DFT results

C3O6N8 (space group P21212), (011) surface
functional: r2SCAN+rVV10
surface energy: 0.15 J/m²

Ba3O2Cl (space group C2/m), (10-1) surface
functional: r2SCAN
surface energy: 0.29 J/m²

Ac3Cu2Ge4 (space group C2/m)
functional: r2SCAN
volume per atom: 24.4 Å³ per atom

Ca5Hg3 (space group I4/mcm)
functional: r2SCAN
enthalpy of formation: -0.48 eV atom⁻¹
experimental value: formation enthalpy = -360 kJ/mol (298 K, Knudsen effusion mass spectrometry)

HgGa4As4Se (space group R3m), (11-20) surface
functional: r2SCAN+rVV10
IP: 5.33 eV

Hg2ZnS3 (space group Cmc21)
functional: r2SCAN+rVV10
enthalpy of formation: -0.45 eV atom⁻¹

beta-gallium(III) selenide
functional: HSE06 with spin-orbit coupling
SOC-included electronic gap at the HSE06 level: 1.89 eV

SrCaAg (space group P21/c)
functional: r2SCAN
lowest of the three principal plasma energies: 2.92 eV
intermediate principal plasma energy normalized to the largest: 0.90
fraction of incident solar radiation absorbed by a flat surface: 27 %
T_vis (daylight, 10 nm thick film): 57 %
LSPR quality factor −ε′/ε″ (λ = 633 nm): 1.69
reflectance R at λ = 633 nm: 75 %

Cs2SrP2O7 (space group C2/c), (111) surface
functional: r2SCAN+rVV10
surface energy: 0.57 J/m²

Mo4O11 (space group Pc)
functional: r2SCAN+U
enthalpy of formation: -1.93 eV atom⁻¹
experimental value: Mo4O11 (phase not stated): formation enthalpy = -2807 kJ/mol

Ti2ReHg (space group Fm-3m), (331) surface
functional: r2SCAN+rVV10
work function φ: 4.27 eV

SrZnPF (space group P4/nmm)
functional: HSE06
calculated E_gap: 1.71 eV

TiNi6Cu (space group P4/mmm)
functional: r2SCAN
enthalpy of formation: -0.19 eV atom⁻¹

HfTiIr (space group Imma)
functional: r2SCAN, for the best-conducting or the mean polarisation
remark: above a zero of ε1 at 0.64 eV that is too damped to count
lowest plasmon energy (best-conducting or mean polarization): 15.77 eV

AgScSe2 (space group P-3m1)
functional: Boltzmann equation in r2SCAN
r2SCAN BTE mode-averaged phonon linewidth normalized by frequency at 300 K: 8.70 %

GaC3NH12 (space group R3m), (11-23) surface
functional: r2SCAN+rVV10
remark: may be polar
surface energy: 0.28 J/m²